Calculated properties

| formula | space group | method | remark | energy of mixing ΔE$_{mix}$ (reference states: CaYIr$_4$ and CaYRh$_4$, both in space group F$\bar{4}$3m) [meV/atom] |
|---|---|---|---|---|
| CaYIr$_3$Rh | R3m, no. 160 | LDA | doubtful: it includes the strain energy of another functional's geometry | -8.219 |